| formula | case | method | remark | nearest-neighbor distance from the molecule's Mo to surface N [Å] | q<sub>Bader</sub> of the adsorbed molecule [e] |
|---|---|---|---|---|---|
| α-cristobalite SiO2(101) with 4.9 NH2 per nm² | MoOCl4 adsorbed, 1.63 nm² cell | r2SCAN+rVV10 | the slab has a lower form; the surface is metastable, as it has a lower form | 2.46 | -0.13 |